Computed values

r2SCAN gives RuAl (CsCl prototype), Σ5 (310)[001] symmetric tilt GB, Cu on Al site (one Al atom replaced by solute per 0.84 nm² of GB, 3.2 Å from the boundary plane) (remark: not checked against measurements) an energy of the segregated solute minus that of the solute on a substitutional site in bulk RuAl of -0.10 eV.

r2SCAN gives S substituting for Al at the coincidence interface of RuAl(110) with Ti-terminated TiN(111) (A = 1.64 nm² per solute, coincidence lattice of 13:21 surface meshes, azimuthal rotation 11.3°, TiN strained by 1.7% and -1.2%) (remark: not checked against measurements; an idealized interface, with no sites tried inside the TiN) a ΔE_seg for the lowest-energy segregation site, bulk RuAl substitutional reference (negative = attractive) of -1.19 eV.